First-principles data

When alpha-cristobalite-like carbon dioxide is calculated with hybrid DFT (HSE06), the calculated bandgap is 8.83 eV.